Simulation summary

TlTe in C2/c, No. 15 was studied in DFT-LDA (remark: doubtful), where its average DOS within approximately ±0.4 eV of the Fermi level equals 0.335 states/eV per atom.
Within SevenNet-l3i5 (machine-learned potential), a (0 0 1) slab of YZr2N3 in I4/mmm, No. 139 (film 20.9 angstroms in thickness) is found to have a specific surface energy of 1.27 J/m2.
Within DFT (PBEsol), a (0 0 1) slab of Ag6Al in C2/m, No. 12 (film 12.6 angstroms in thickness) is found to have a specific surface energy of 1.22 J/m2.
HfZr4Zn in P4/mmm, No. 123 was studied in r2SCAN+SOC, where its average DOS within approximately ±0.2 eV of the Fermi level equals 1.231 states/eV per atom.
A (0 0 1) slab of CoCr2Se4 in C2/m, No. 12 (film 10.9 angstroms in thickness) was studied in hybrid DFT (HSE06), where its average DOS within approximately ±0.2 eV of the Fermi level equals 0.149 states/eV per atom.
In3AlGaPAs4 in C2, No. 5 was studied in GAM (remark: doubtful: it includes the strain energy of another functional's geometry), where its ΔH_mix relative to In3Al2PAs4 (Imm2) and In3Ga2PAs4 (Imm2) equals 3.853 meV per atom.
Within DFT (PBEsol), a (0 0 1) slab of Y4PdNi in C2/c, No. 15 (film 7.7 angstroms in thickness) is found to have a workfunction of 3.24 eV.
The (010) surface of Ag2HgGeSe3Te in Cm (8.4 Å film) was studied in DFT (PBEsol), where its calculated minimum vertical band gap equals 1.094 eV.
An iodine-for-tellurium substitution (I_Te) in Pd5Ag2Te in I4mm, No. 107 (1/4 substitution) was studied in DFT (PBEsol), where its energy of substitution equals 1.33 eV.
MoWCo4Ni2 in Cmmm, No. 65 was studied in r2SCAN+rVV10, where its average DOS within approximately ±0.4 eV of the Fermi level equals 1.078 states/eV per atom and its ΔH_mix relative to WCo2Ni (I4/mmm) and MoCo2Ni (I4/mmm) equals -0.010 meV per atom.
Within hybrid DFT (HSE06), La4BiP2Te in P2/m, No. 10 is found to have a calculated band gap of 0.00 eV.
The (11-20) surface of LaPt2Ga in P63/mmc (10.9 Å film) was studied in hybrid DFT (HSE06), where its calculated band gap equals 0.00 eV.
Within DFT (r2SCAN), MgHgZn2SeS3 in Cm, No. 8 is found to have a polycrystalline shear wave velocity of 2.170 km s⁻¹ and a Debye temperature from elastic constants of 256.2 K.
A (1 1 0) slab of Au6Ag2Ge in Cmmm, No. 65 (film 13.8 angstroms in thickness) was studied in DFT-LDA, where its average DOS within approximately ±0.2 eV of the Fermi level equals 0.355 states/eV per atom.
Within OFR2, neutral selenium on the sulfur site (Se_S) (next to 1 Mg and 3 Zn) in MgZn3S2Se2 in R3m, No. 160 (relative to the pure elements, supercell of 32 atoms) (remark: doubtful: it includes the strain energy of another functional's geometry) is found to have a formation energy E_f of 0.24 eV.
A palladium-for-aluminum substitution (Pd_Al) in MgAl2O4 spinel in Fd-3m, No. 227 (1/16 substitution) was studied in hybrid DFT (HSE06), where its lattice parameter a equals 8.114 Å, its mean distance between the dopant and its 6 nearest neighbours equals 2.075 Å and its volume change per atom equals 1.385 %.
A (1 1 0) slab of VWGe4 in P4/mmm, No. 123 (film 6.9 angstroms in thickness) was studied in DFT (r2SCAN), where its net magnetization equals 0.36 μB/atom.
Within r2SCAN+SOC, a (10-10) slab of Sc3Ru3Ge2Si in P-62m, No. 189 (film 12.0 angstroms in thickness) (remark: doubtful: it includes the strain energy of another functional's geometry) is found to have a specific surface energy of 2.08 J/m2.
Neutral interstitial arsenic (As_i) in AuAsTe in Pnma, No. 62 (24-site supercell) was studied in HISS, where its average DOS within approximately ±0.4 eV of the Fermi level equals 0.214 states/eV per atom.
Within BEEF-vdW, MgTi5N6 in C2/m, No. 12 is found to have an average DOS within approximately ±0.4 eV of the Fermi level of 0.329 states/eV per atom.
Within optB88-vdW, a tungsten-for-zirconium substitution (W_Zr) in ZrTa2Si2 in P4/mbm, No. 127 (1/6 substitution) (remark: doubtful: it includes the strain energy of another functional's geometry) is found to have an energy of substitution of 1.60 eV.
Within optB88-vdW, an aluminum-for-zinc substitution (Al_Zn) (next to 10 Zn) in MgHfZn11 in P-1, No. 2 (1/22 substitution) is found to have an average DOS within approximately ±0.4 eV of the Fermi level of 0.232 states/eV per atom.
A (0001) slab of Ta3Te4 in P63/m, No. 176 (film 7.1 angstroms in thickness) was studied in DFT (r2SCAN), where its average DOS within approximately ±0.2 eV of the Fermi level equals 0.517 states/eV per atom.
Ca3CuGa3Sn2 in P-62m, No. 189 was studied in DFT (r2SCAN), where its average DOS within approximately ±0.4 eV of the Fermi level equals 0.292 states/eV per atom.